Computed values

crystal & system & method & remark & result \\
\hline
Si diffusion along the coincidence interface of Rh(111) with Ti-terminated TiN(111) & matched at 16:13 surface cells, rotated by 13.9°, TiN strained by -0.4% and -0.4% & r2SCAN & this method missed its lab check; an idealized interface & segregation energy relative to the most stable site in bulk Rh (negative = favourable) 0.03 eV \\
O solute at the Σ9 (114)[1-10] STGB in fcc Rh & number of solute atoms per unit GB area = 0.82 nm⁻² & r2SCAN & this method missed its lab check & impurity segregation energy at its preferred segregation site, relative to its preferred site in bulk rhodium (negative if bound) -1.24 eV \\
Y diffusion along the coincidence-site-lattice interface between Rh(111) and O-terminated α-quartz SiO2(0001) & coincidence-site match of 13:4 surface cells, θ = 13.9°, SiO2 strain -1.5%, -1.5% & RPBE & the same calculation in r2SCAN missed its lab check; an idealized interface; metastable, as the host can rebuild around the defect; the defect probably lies lower away from the interface & segregation energy relative to the most stable site in bulk Rh (negative = favourable) -4.92 eV \\